DFT results

transition-state theory on PBEsol with r2SCAN+rVV10's prefactor run on a single Pd adatom on monolayer MoSe2 (remark: the same calculation in r2SCAN+rVV10 missed its lab check on barriers) finished: rate per path of hopping in the easiest direction (25 °C) = 26000 s⁻¹, rate per path of hopping in the easiest direction (100 °C) = 1.2e+06 s⁻¹, rate per path of hopping in the easiest direction (250 °C) = 9.3e+07 s⁻¹, rate per path of hopping in the easiest direction (400 °C) = 1e+09 s⁻¹
transition-state theory on rev-vdW-DF2 with r2SCAN+rVV10's prefactor run on isolated Al adatom on the bare GaAs(110) surface (remark: the same calculation in r2SCAN+rVV10 missed its lab check on barriers) finished: rate per path of hopping in the easiest direction (25 °C) = 1.5e+09 s⁻¹, rate per path of hopping in the easiest direction (100 °C) = 6.9e+09 s⁻¹, rate per path of hopping in the easiest direction (250 °C) = 4.1e+10 s⁻¹, rate per path of hopping in the easiest direction (400 °C) = 1.1e+11 s⁻¹
transition-state theory on r2SCAN+rVV10 run on lone Nb ad-atom on W(100) (remark: this method missed its lab check on barriers; the slab's magnetism may be an artefact) finished: rate per path of hopping in the easiest direction (25 °C) = 2.8e-14 s⁻¹, rate per path of hopping in the easiest direction (100 °C) = 5.1e-09 s⁻¹, rate per path of hopping in the easiest direction (250 °C) = 0.0050 s⁻¹, rate per path of hopping in the easiest direction (400 °C) = 10 s⁻¹
transition-state theory on r2SCAN+rVV10 run on lone N atom on otherwise adsorbate-free θ-TaN(0001) with Ta as the outermost layer (remark: this method missed its lab check on barriers; the slab's magnetism may be an artefact; the prefactor is assumed, and may be tenfold off) finished: rate per path of hopping in the easiest direction (25 °C) = 76000 s⁻¹, rate per path of hopping in the easiest direction (100 °C) = 3.7e+06 s⁻¹, rate per path of hopping in the easiest direction (250 °C) = 3.4e+08 s⁻¹, rate per path of hopping in the easiest direction (400 °C) = 4.4e+09 s⁻¹
transition-state theory on r2SCAN+rVV10 with PBEsol's prefactor run on isolated W(ads) on biaxially strained Rh(111) (ε = −1.5%, compressive) (remark: not checked against measurements; the slab's magnetism may be an artefact) finished: rate per path of hopping in the easiest direction (25 °C) = 130000 s⁻¹, rate per path of hopping in the easiest direction (100 °C) = 3.9e+06 s⁻¹, rate per path of hopping in the easiest direction (250 °C) = 1.9e+08 s⁻¹, rate per path of hopping in the easiest direction (400 °C) = 1.6e+09 s⁻¹
transition-state theory on HSE06//r2SCAN+rVV10 with r2SCAN+rVV10's prefactor run on single Pt atom adsorbed on monolayer 1T-PtSe₂ (remark: the same calculation in r2SCAN+rVV10 missed its lab check on barriers; only a scale, as the barrier is under 3 kT) finished: rate per path of hopping in the easiest direction (100 °C) = 7e+10 s⁻¹, rate per path of hopping in the easiest direction (250 °C) = 1.6e+11 s⁻¹, rate per path of hopping in the easiest direction (400 °C) = 2.6e+11 s⁻¹
transition-state theory on PBEsol run on isolated P adatom on the bare MgO(100) surface (remark: the same calculation in r2SCAN+rVV10 missed its lab check on barriers; the prefactor is assumed, and may be tenfold off) finished: rate per path of hopping in the easiest direction (25 °C) = 3.1e-08 s⁻¹, rate per path of hopping in the easiest direction (100 °C) = 0.00047 s⁻¹, rate per path of hopping in the easiest direction (250 °C) = 29 s⁻¹, rate per path of hopping in the easiest direction (400 °C) = 14000 s⁻¹
transition-state theory on RPBE with r2SCAN+rVV10's prefactor run on a single Al adatom on Cu(100) under 3% of biaxial compression (remark: not checked against measurements) finished: rate per path of hopping in the easiest direction (25 °C) = 97000 s⁻¹, rate per path of hopping in the easiest direction (100 °C) = 3.6e+06 s⁻¹, rate per path of hopping in the easiest direction (250 °C) = 2.2e+08 s⁻¹, rate per path of hopping in the easiest direction (400 °C) = 2.2e+09 s⁻¹
transition-state theory on r2SCAN+rVV10 with PBEsol's prefactor run on lone N ad-atom on Ir(110) (remark: this method missed its lab check on barriers; the program warned about an electronic state; the slab's magnetism may be an artefact) finished: rate per path of hopping in the easiest direction (25 °C) = 8.3e-06 s⁻¹, rate per path of hopping in the easiest direction (100 °C) = 0.040 s⁻¹, rate per path of hopping in the easiest direction (250 °C) = 630 s⁻¹, rate per path of hopping in the easiest direction (400 °C) = 130000 s⁻¹
transition-state theory on r2SCAN+rVV10 run on a single Zn adatom on Ru(0001) (remark: this method missed its lab check on barriers; the program warned about an electronic state) finished: rate per path of hopping in the easiest direction (25 °C) = 3.8e+10 s⁻¹, rate per path of hopping in the easiest direction (100 °C) = 8.3e+10 s⁻¹
transition-state theory on HSE06//r2SCAN+rVV10 with r2SCAN+rVV10's prefactor run on single Ge atom adsorbed on monolayer 1T-SnS₂ (remark: the same calculation in r2SCAN+rVV10 missed its lab check on barriers; may depend on the cell and k-mesh) finished: rate per path of hopping in the easiest direction (25 °C) = 1.1e+07 s⁻¹, rate per path of hopping in the easiest direction (100 °C) = 1.4e+08 s⁻¹, rate per path of hopping in the easiest direction (250 °C) = 2.6e+09 s⁻¹, rate per path of hopping in the easiest direction (400 °C) = 1.3e+10 s⁻¹
transition-state theory on PBEsol with r2SCAN+rVV10's prefactor run on isolated W(ads) on biaxially strained Au(111) (ε = −3%, compressive) (remark: not checked against measurements; the adatom is metastable, as it's lower once it enters or rearranges the surface; only a scale, as the barrier is under 3 kT) finished: rate per path of hopping in the easiest direction (100 °C) = 1e+11 s⁻¹, rate per path of hopping in the easiest direction (250 °C) = 2.3e+11 s⁻¹, rate per path of hopping in the easiest direction (400 °C) = 3.6e+11 s⁻¹